DFT results

PBEsol predicts that Cs2HgO2 in I4/mmm, #139 has a Voigt–Reuss–Hill shear modulus of 9.68 GPa, an E_Hill of 25.69 GPa, a c11 of 30.16 GPa, a c12 of 16.29 GPa and a c13 of 21.35 GPa.